Q: What does r²SCAN ΔSCF give for the metal atom (of those within 4 Å) whose 1s level changes most at interstitial H (charge +1) in non-crystalline In–Ga–Zn oxide with [In]:[Ga]:[Zn] = 1:3:6 (remark: not checked against measurements; a learned potential made the glass; without the cell's charged background, about 0.2 eV higher per unit of positive charge; some sites aren't minima in HSE06; some sites include a lasting rearrangement of the glass)?
A: The Zn 2p binding energy minus its mean value in the defect-free film (averaged over 10 Zn sites) is 0.34 eV, the lowest shift in Zn 2p core-electron binding energy (ΔCEBE) among 10 zinc sites, measured from the zinc mean in the defect-free film is -0.25 eV, the Zn 2p core-level binding energy shift relative to the Zn average in the defect-free film (maximum over 10 sites where the atom is Zn) is 1.15 eV, the mean Zn 2p core-level binding-energy shift over the 3 sites bonded to 3 O (relative to the Zn mean in the defect-free film) is 0.69 eV and the mean Zn 2p core-level binding-energy shift over the 5 sites bonded to 4 O (relative to the Zn mean in the defect-free film) is 0.36 eV.

Task: estimate the LAK ΔSCF on r²SCAN geometries result for a Zn atom (neighbours O at 1.92, 1.99, 2.06 and 2.16 Å; nearest metal Ga at 2.88 Å; 2.24 Å from the defect) at an O vacancy (charge +2; the missing O was bonded to 1 Ga and 3 Zn; nearest metals Zn at 2.2 Å, Zn at 2.4 Å, Ga at 2.4 Å, Zn at 2.6 Å and Ga at 3.1 Å) in amorphous In-Ga-Zn oxide (In:Ga:Zn = 1:1:4) (remark: not checked against measurements; a learned potential made the glass; without the cell's charged background, about 0.2 eV higher per unit of positive charge).
Answer: Zn 2p core-level binding energy shift relative to the Zn average in the defect-free film 0.72 eV

Task: estimate the HSE06 ΔSCF on r²SCAN geometries result for a Zn atom (neighbours O at 1.85, 1.98 and 2.03 Å; H at 1.69 Å; nearest metal Zn at 2.83 Å; 1.69 Å from the defect) at an O vacancy holding two H (charge +2; as one H on metal and a hydroxyl; the missing O was bonded to 2 In and 2 Zn; nearest metals Zn at 2.0 Å, In at 2.1 Å, In at 2.6 Å, Zn at 3.0 Å and Zn at 3.0 Å) in In-Zn-O in the amorphous phase (In:Zn at. ratio 1:2) (remark: not checked against measurements; a learned potential made the glass; without the cell's charged background, about 0.2 eV higher per unit of positive charge).
Answer: Zn 2p core-level binding energy shift relative to the Zn average in the defect-free film 0.37 eV

Q: What does LAK ΔSCF on r²SCAN geometries give for a Zn atom (neighbours O at 1.88, 1.91 and 2.00 Å; nearest metal Zn at 3.10 Å; 2.26 Å from the defect) at an O vacancy (charge +2; the missing O was bonded to 1 Ga and 2 Zn; nearest metals Zn at 2.3 Å, Ga at 2.3 Å, Ga at 3.0 Å, Zn at 3.2 Å and Ga at 3.8 Å) in a-InGaZnO4 at a low density of 5.53 g/cm³ (remark: not checked against measurements; a learned potential made the glass; includes a lasting rearrangement of the glass; without the cell's charged background, about 0.2 eV higher per unit of positive charge)?
A: The Zn 2p core-level binding energy shift relative to the Zn average in the defect-free film is 1.04 eV.

Q: What does r²SCAN ΔSCF give for a Zn atom (neighbours O at 1.92, 1.95, 1.96 and 2.00 Å; nearest metal Zn at 2.80 Å) in non-crystalline In–Ga–Zn oxide with [In]:[Ga]:[Zn] = 3:1:2 (pristine structure from quench run 4) (remark: not checked against measurements; a learned potential made the glass)?
A: The Zn 2p core-level binding energy shift relative to the Zn average in the defect-free film is -0.11 eV.

Q: What does HSE06 ΔSCF on r²SCAN geometries give for substitutional gallium complexed with substitutional zinc in Si (charge -1, atom: Zn with 3 Si at 2.32 Å and 1 Ga at 2.88 Å, part of the defect) (remark: such values missed their lab check, which had only other elements; one k-point can split like atoms by about 0.3 eV)?
A: The Zn 2p XPS chemical shift vs. Zn on the Si site (q = -2) is 1.04 eV.

Task: estimate the LAK ΔSCF on r²SCAN geometries result for a Zn atom (with a share of the trapped electrons; neighbours O at 2.03, 2.03 and 2.07 Å; nearest metal In at 2.62 Å; 2.39 Å from the defect) at interstitial H (charge -1; as a hydroxyl; nearest metals Zn at 2.4 Å, In at 2.6 Å, Zn at 2.6 Å, In at 2.7 Å and Zn at 2.9 Å) in non-crystalline In–Ga–Zn oxide with [In]:[Ga]:[Zn] = 5:1:3 (remark: not checked against measurements; a learned potential made the glass; it may ionize in a larger cell; metals trap two of the electrons, and in HSE06 such forms are almost never as stable as charge +1; includes a lasting rearrangement of the glass; without the cell's charged background, about 0.2 eV higher per unit of positive charge).
Answer: Zn 2p core-level binding energy shift relative to the Zn average in the defect-free film 0.06 eV

Task: estimate the r²SCAN ΔSCF result for a Zn atom (neighbours O at 1.94, 1.98 and 2.11 Å; H at 1.63 Å; nearest metal Ga at 3.00 Å; 1.63 Å from the defect) at an O vacancy holding one H (charge -1; as H on metal; the missing O was bonded to 1 In, 1 Ga and 2 Zn; nearest metals Ga at 1.5 Å, Zn at 1.9 Å, Zn at 2.6 Å, In at 2.7 Å and Ga at 3.6 Å) in non-crystalline In–Ga–Zn oxide with [In]:[Ga]:[Zn] = 1:3:2 (remark: not checked against measurements; a learned potential made the glass; it may ionize in a larger cell; metals trap two of the electrons, and in HSE06 such forms are almost never as stable as charge +1; without the cell's charged background, about 0.2 eV higher per unit of positive charge).
Answer: Zn 2p core-level binding energy shift relative to the Zn average in the defect-free film 0.09 eV

Task: estimate the r²SCAN ΔSCF result for a Zn atom (neighbours O at 2.03, 2.08, 2.18 and 2.20 Å; H at 1.68 Å; nearest metal Zn at 2.94 Å; 1.68 Å from the defect) at interstitial H (charge -1; as H on metal; nearest metals Zn at 1.7 Å, In at 2.1 Å, Zn at 2.3 Å, Ga at 2.6 Å and In at 3.2 Å) in non-crystalline In–Ga–Zn oxide with [In]:[Ga]:[Zn] = 1:1:2 (remark: not checked against measurements; a learned potential made the glass; usually not the lowest form at this charge; without the cell's charged background, about 0.2 eV higher per unit of positive charge).
Answer: Zn 2p core-level binding energy shift relative to the Zn average in the defect-free film -0.24 eV

Task: estimate the HSE06 ΔSCF on r²SCAN geometries result for a Zn atom (neighbours O at 1.92, 1.94, 1.99 and 2.10 Å; nearest metal In at 3.04 Å; 2.48 Å from the defect) at interstitial H (charge +1; as a hydroxyl; nearest metals Zn at 2.5 Å, Zn at 2.6 Å, In at 2.8 Å, Zn at 2.9 Å and Zn at 3.0 Å) in non-crystalline In–Ga–Zn oxide with [In]:[Ga]:[Zn] = 2:1:2 (remark: not checked against measurements; a learned potential made the glass; without the cell's charged background, about 0.2 eV higher per unit of positive charge).
Answer: Zn 2p core-level binding energy shift relative to the Zn average in the defect-free film 0.24 eV

Q: What does r²SCAN ΔSCF give for a Zn atom (neighbours O at 1.88, 1.93, 1.95 and 2.12 Å; nearest metal Zn at 2.90 Å) in non-crystalline In–Ga–Zn oxide with [In]:[Ga]:[Zn] = 2:2:1 (pristine structure from quench run 2) (remark: not checked against measurements; a learned potential made the glass)?
A: The Zn 2p core-level binding energy shift relative to the Zn average in the defect-free film is -0.27 eV.

Q: What does r²SCAN ΔSCF give for a Zn atom (with a share of the trapped electrons; neighbours O at 1.94 and 2.09 Å; nearest metal Zn at 2.36 Å; 2.7 Å from the defect) at interstitial H (charge -1; as a hydroxyl; nearest metals Zn at 2.4 Å, Ga at 2.4 Å, Zn at 2.4 Å, Zn at 2.7 Å and Zn at 2.7 Å) in Ga-Zn-O in the amorphous phase (Ga:Zn at. ratio 1:2) (remark: not checked against measurements; a learned potential made the glass; metals trap two of the electrons, and in HSE06 such forms are almost never as stable as charge +1; without the cell's charged background, about 0.2 eV higher per unit of positive charge)?
A: The Zn 2p core-level binding energy shift relative to the Zn average in the defect-free film is 0.20 eV.

Q: What does r²SCAN ΔSCF on HSE06 geometries give for a Zn atom (bonded to 4 O at 1.88 to 2.13 Å; 2.2 Å from the defect's centre; 4.3 Å into the amorphous InGa3Zn2O8 from the interface) at an O vacancy (charge +2; 2.5 Å into the amorphous InGa3Zn2O8 from the interface) in a stack of a-HfO2 on a-InGa3Zn2O8 (remark: atoms' shifts narrowly missed their lab check; one small model of the interface; includes a wider rearrangement of the stack)?
A: The Zn 2p XPS peak shift toward higher binding energy from the average position inside the amorphous InGa3Zn2O8 before the defect is introduced is 1.04 eV.

Q: What does r²SCAN ΔSCF give for Hg on Zn's site in wurtzite ZnO (P63mc) (charge 0, atom: Zn with 4 O at 1.97 to 1.99 Å, 5.2 Å from the defect) (remark: such values missed their lab check, which had only other elements)?
A: The Zn 2p core-level binding energy shift from the defect-free crystal is 0.05 eV, the initial-state Zn 2p binding-energy shift with respect to the pristine crystal is 0.06 eV and the ΔEB(Zn 2p) due to final-state effects (vs. the pristine host) is -0.01 eV.

Task: estimate the LAK ΔSCF on r²SCAN geometries result for a Zn atom (with a share of the trapped electrons; neighbours O at 1.99, 2.05, 2.15 and 2.20 Å; nearest metal Ga at 2.40 Å; 3.17 Å from the defect) at an O vacancy holding one H (charge -1; as H on metal; the missing O was bonded to 3 Ga; nearest metals Ga at 1.8 Å, Ga at 2.2 Å, Ga at 2.4 Å, Ga at 2.8 Å and Zn at 3.2 Å) in amorphous In-Ga-Zn oxide (In:Ga:Zn = 1:4:1) (remark: not checked against measurements; a learned potential made the glass; it may ionize in a larger cell; metals trap two of the electrons, and in HSE06 such forms are almost never as stable as charge +1; without the cell's charged background, about 0.2 eV higher per unit of positive charge).
Answer: Zn 2p core-level binding energy shift relative to the Zn average in the defect-free film -0.57 eV

Q: What does HSE06 ΔSCF on r²SCAN geometries give for a Zn atom (neighbours O at 1.89, 1.95, 1.97 and 2.02 Å; nearest metal In at 2.99 Å) in non-crystalline In–Ga–Zn oxide with [In]:[Ga]:[Zn] = 2:1:1 (pristine structure from quench run 5) (remark: not checked against measurements; a learned potential made the glass)?
A: The Zn 2p core-level binding energy shift relative to the Zn average in the defect-free film is 0.15 eV.

Q: What does r²SCAN ΔSCF give for a metal with a share of the trapped electrons at interstitial H (charge -1; with two electrons trapped on metals) in amorphous In-Ga-Zn oxide (In:Ga:Zn = 4:2:3) (remark: not checked against measurements; a learned potential made the glass; without the cell's charged background, about 0.2 eV higher per unit of positive charge; most sites may ionize in a larger cell; some sites include a lasting rearrangement of the glass; most sites are probably less stable than at charge +1)?
A: The Zn 2p binding energy minus its mean value in the defect-free film (averaged over 5 Zn sites) is -0.08 eV, the lowest shift in Zn 2p core-electron binding energy (ΔCEBE) among 5 zinc sites, measured from the zinc mean in the defect-free film is -0.37 eV and the Zn 2p core-level binding energy shift relative to the Zn average in the defect-free film (maximum over 5 sites where the atom is Zn) is 0.36 eV.

Q: What does LAK ΔSCF on r²SCAN geometries give for a Zn atom (neighbours O at 1.91, 1.97, 2.00 and 2.13 Å; nearest metal Ga at 2.74 Å; 2.55 Å from the defect) at interstitial H (charge +1; as a hydroxyl; nearest metals Zn at 2.4 Å, Zn at 2.5 Å, Zn at 2.5 Å, Zn at 2.6 Å and Zn at 2.6 Å) in amorphous Ga-Zn oxide (Ga:Zn = 1:5) (remark: not checked against measurements; a learned potential made the glass; without the cell's charged background, about 0.2 eV higher per unit of positive charge)?
A: The Zn 2p core-level binding energy shift relative to the Zn average in the defect-free film is 0.32 eV.

Task: estimate the PBEsol ΔSCF on HSE06 geometries result for a Zn atom (bonded to 3 O at 1.92 to 2.12 Å and 1 Cl at 2.36 Å; bonded to the added Cl; 0.2 Å into the amorphous InGa3Zn2O8 from the interface) at an O vacancy with added Cl (charge +1; 0.8 Å into the amorphous InGa3Zn2O8 from the interface) in a stack of a-Al2O3 on a-InGa3Zn2O8 (remark: atoms' shifts narrowly missed their lab check; one small model of the interface).
Answer: Zn 2p XPS peak shift toward higher binding energy from the average position inside the amorphous InGa3Zn2O8 before the defect is introduced 1.20 eV, initial-state Zn 2p CLS vs. the mean line of the defect-free a-InGa3Zn2O8 interior 1.24 eV and Zn 2p CLS, screening part (ref. mean line inside defect-free a-InGa3Zn2O8) -0.04 eV

Q: What does r²SCAN ΔSCF give for a Zn atom (neighbours O at 1.97, 1.98 and 1.99 Å; H at 1.63 Å; nearest metal Zn at 2.87 Å; 1.63 Å from the defect) at interstitial H (charge -1; as H on metal; nearest metals Zn at 1.6 Å, Zn at 1.7 Å, Zn at 2.6 Å, Zn at 2.6 Å and Zn at 2.8 Å) in In-Zn-O in the amorphous phase (In:Zn at. ratio 1:3) (remark: not checked against measurements; a learned potential made the glass; usually not the lowest form at this charge; includes a lasting rearrangement of the glass; without the cell's charged background, about 0.2 eV higher per unit of positive charge)?
A: The Zn 2p core-level binding energy shift relative to the Zn average in the defect-free film is 0.35 eV.

Task: estimate the LAK ΔSCF on r²SCAN geometries result for a Zn atom (neighbours O at 1.93, 1.99 and 2.09 Å; H at 1.72 Å; nearest metal Zn at 2.71 Å; 1.72 Å from the defect) at interstitial H (charge -1; as H on metal; nearest metals Zn at 1.7 Å, Zn at 1.8 Å, Zn at 1.9 Å, Ga at 3.1 Å and Ga at 3.5 Å) in Ga-Zn-O in the amorphous phase (Ga:Zn at. ratio 2:1) (remark: not checked against measurements; a learned potential made the glass; usually not the lowest form at this charge; includes a lasting rearrangement of the glass; without the cell's charged background, about 0.2 eV higher per unit of positive charge).
Answer: Zn 2p core-level binding energy shift relative to the Zn average in the defect-free film 0.03 eV

Q: What does HSE06 ΔSCF give for a Zn atom (bonded to 4 O at 1.96 to 2.08 Å; 4.4 Å from the defect's centre; 4.1 Å into the amorphous InGaZnO4 from the interface) at a Ga vacancy with added H (charge +1; spin moment 1 μB; 2.8 Å into the amorphous InGaZnO4 from the interface) in a stack of a-SiO2 on a-InGaZnO4 (remark: atoms' shifts narrowly missed their lab check; one small model of the interface; the mean of any spin-split line; includes a wider rearrangement of the stack)?
A: The defect-induced shift in the Zn 2p binding energy of the same atom is 0.23 eV.